{"formula": "trigonal ZnS", "sg": "P3m1", "observed": "ZnS (hexagonal (C6v)): electron mass = 0.28 m_e (single crystal); ZnS (phase not stated): hole mass = 0.59 m_e", "xc": "HSE06 + SOC", "minimum electron effective mass m*e,min over all directions [m0]": 0.21, "largest principal electron effective mass [m0]": 0.25, "n-type DOS effective mass [m0]": 0.20, "electron effective density of states (Nc) at 300 K [cm⁻³]": 2.3e+18, "effective hole mass [m0]": 1.3, "minimum hole effective mass over all directions [m0]": 1.1}
{"formula": "tetragonal Cu2MgSnSe4", "sg": "P-42m", "xc": "HSE06 + SOC", "minimum electron effective mass m*e,min over all directions [m0]": 0.20, "largest principal electron effective mass [m0]": 0.22, "n-type DOS effective mass [m0]": 0.20, "electron effective density of states (Nc) at 300 K [cm⁻³]": 2.3e+18, "effective hole mass [m0]": 0.78, "hole DOS mass mdh [m0]": 0.99}
{"formula": "orthorhombic Ta2NiS5", "sg": "Cmcm", "xc": "HSE06 + SOC", "minimum electron effective mass m*e,min over all directions [m0]": 0.30, "largest principal electron effective mass [m0]": 16, "n-type DOS effective mass [m0]": 2.5, "electron effective density of states (Nc) at 300 K [cm⁻³]": 9.9e+19, "effective hole mass [m0]": 0.54, "minimum hole effective mass over all directions [m0]": 0.23}
{"formula": "hexagonal PbSe", "sg": "P6_3mc", "observed": "PbSe (Fm-3m): hole mass = 0.34 m_e (300 K); PbSe (NaCl type, Fm-3m): electron mass = 0.3 m_e (300 K, density-of-states)", "xc": "HSE06 + SOC", "minimum electron effective mass m*e,min over all directions [m0]": 0.14, "largest principal electron effective mass [m0]": 0.21, "n-type DOS effective mass [m0]": 0.53, "electron effective density of states (Nc) at 300 K [cm⁻³]": 9.7e+18, "effective hole mass [m0]": 0.071, "minimum hole effective mass over all directions [m0]": 0.061}
{"formula": "tetragonal Bi2OSe2", "sg": "P4/nmm", "xc": "HSE06 + SOC", "minimum electron effective mass m*e,min over all directions [m0]": 0.085, "n-type DOS effective mass [m0]": 0.89, "electron effective density of states (Nc) at 300 K [cm⁻³]": 2.1e+19, "effective hole mass [m0]": 0.22, "minimum hole effective mass over all directions [m0]": 0.15, "hole effective mass along the heaviest direction [m0]": 34}
{"formula": "6H-perovskite Ba3NiIr2O9", "xc": "HSE06", "minimum electron effective mass m*e,min over all directions [m0]": 2.9, "largest principal electron effective mass [m0]": 13, "n-type DOS effective mass [m0]": 5.8, "electron effective density of states (Nc) at 300 K [cm⁻³]": 3.5e+20, "effective hole mass [m0]": 8.6, "minimum hole effective mass over all directions [m0]": 7.5}
{"formula": "tetragonal AgCuCdSnSe4", "sg": "I-4", "xc": "HSE06 + SOC", "minimum electron effective mass m*e,min over all directions [m0]": 0.084, "largest principal electron effective mass [m0]": 0.11, "n-type DOS effective mass [m0]": 0.081, "electron effective density of states (Nc) at 300 K [cm⁻³]": 5.8e+17, "effective hole mass [m0]": 0.63, "minimum hole effective mass over all directions [m0]": 0.57}
{"formula": "monoclinic Cd2Sn2SbAs3", "sg": "C2", "xc": "HSE06 + SOC", "minimum electron effective mass m*e,min over all directions [m0]": 0.019, "largest principal electron effective mass [m0]": 0.025, "n-type DOS effective mass [m0]": 0.016, "electron effective density of states (Nc) at 300 K [cm⁻³]": 5e+16, "effective hole mass [m0]": 0.32, "minimum hole effective mass over all directions [m0]": 0.20}